- non-crystalline In–Ga–Zn oxide with [In]:[Ga]:[Zn] = 2:1:3, Zn atom (bonded to 4 O at 1.89 to 2.03 Å), pristine structure from quench run 6: HSE06 on r2SCAN geometries (remark: such values missed their lab check; a learned potential made the glass) ⁶⁷Zn C_Q 26.9 MHz
- amorphous In-Zn-O with In:Zn = 1:3, Zn atom (with a share of the trapped electrons; neighbours O at 1.96, 2.01 and 2.01 Å; nearest metal Zn at 2.80 Å; 1.48 Å from the defect) at an O vacancy (charge 0; the missing O was bonded to 1 In and 3 Zn; nearest metals Zn at 1.5 Å, Zn at 1.5 Å, In at 2.1 Å, Zn at 2.5 Å and Zn at 3.0 Å): LAK on r2SCAN geometries (remark: such values missed their lab check; a learned potential made the glass; it may ionize in a larger cell; the sign means little, as η is near 1) ⁶⁷Zn C_Q -9.3 MHz, η (EFG) 0.93
- amorphous Ga-Zn-O with Ga:Zn = 1:1, Zn atom (bonded to 4 O; 2.43 Å from the defect) at interstitial H (charge +1; as a hydroxyl; nearest metals Zn at 2.4 Å, Ga at 2.4 Å, Zn at 2.4 Å, Ga at 2.6 Å and Zn at 3.0 Å): HSE06 on r2SCAN geometries (remark: such values missed their lab check; a learned potential made the glass) ⁶⁷Zn C_Q 32.2 MHz
- non-crystalline In–Ga–Zn oxide with [In]:[Ga]:[Zn] = 1:1:4, Zn atom (bonded to 4 O at 1.90 to 2.15 Å), pristine structure from quench run 6: HSE06 on r2SCAN geometries (remark: such values missed their lab check; a learned potential made the glass) ⁶⁷Zn C_Q -31.5 MHz
- low-density amorphous structure of InGaZnO4 at 5.53 grams per cubic centimetre, Zn atom (bonded to 5 O; 3.67 Å from the defect) at interstitial H (charge +1; as a hydroxyl; nearest metals Ga at 2.3 Å, Zn at 2.4 Å, Zn at 2.5 Å, Zn at 2.5 Å and Ga at 2.9 Å): HSE06 on r2SCAN geometries (remark: such values missed their lab check; a learned potential made the glass) ⁶⁷Zn C_Q -28.0 MHz
- non-crystalline In–Ga–Zn oxide with [In]:[Ga]:[Zn] = 2:1:2, Zn atom (with a share of the trapped electrons; neighbours O at 2.10, 2.13, 2.15 and 2.27 Å; nearest metal Ga at 2.61 Å; 1.92 Å from the defect) at an O vacancy (charge 0; the missing O was bonded to 2 Ga and 1 Zn; nearest metals Ga at 1.3 Å, Zn at 1.9 Å, Ga at 2.7 Å, Zn at 2.8 Å and In at 3.4 Å): LAK on r2SCAN geometries (remark: such values missed their lab check; a learned potential made the glass; includes a lasting rearrangement of the glass; the sign means little, as η is near 1) ⁶⁷Zn C_Q -11.8 MHz, η (EFG) 0.97
- amorphous Ga-Zn-O with Ga:Zn = 5:1, Zn atom (bonded to 4 O and 1 H; to 5 O without the defect; 2.03 Å from the defect) at an O vacancy holding one H (charge +1; as H on metal; the missing O was bonded to 2 Ga and 1 Zn; nearest metals Ga at 1.7 Å, Zn at 2.0 Å, Ga at 2.5 Å, Ga at 2.8 Å and Ga at 3.2 Å): HSE06 on r2SCAN geometries (remark: such values missed their lab check; a learned potential made the glass) ⁶⁷Zn C_Q 22.1 MHz
- amorphous In-Zn-O with In:Zn = 1:2, Zn atom (bonded to 4 O; 3.94 Å from the defect) at an O vacancy holding one H (charge +1; as H on metal; the missing O was bonded to 2 In and 2 Zn; nearest metals Zn at 1.9 Å, In at 2.0 Å, Zn at 2.3 Å, In at 2.4 Å and Zn at 3.3 Å): HSE06 on r2SCAN geometries (remark: such values missed their lab check; a learned potential made the glass; the sign means little, as η is near 1) ⁶⁷Zn C_Q -11.8 MHz